## Al6Rh2IrCo2Ru (No. 25), Pmm2 site ordering, fraction of unlike pairs = 17%
HSE06 results
remark: doubtful: it includes the strain energy of another functional's geometry
energy relative to the Pmm2 order with 33% unlike pairs: -35.91 meV/atom